DFT results

With HLE17, we obtain for trigonal Al4 Ga1 In1 N6 (space group P3m1) a CBM effective mass of 0.35 m₀.
With GGA-PBEsol, we obtain for Li5CuO2Te (space group P4/mmm) a CBM effective mass of 0.61 m₀.
With r2SCAN+D3(BJ), we obtain for Zr2PtS6 (space group P-3m1) a CBM effective mass of 0.63 m₀.
Calculations on orthorhombic Ba2 Mg1 O3 (space group Immm) with r2SCAN+D4 yield a CBM effective mass of 0.52 m₀.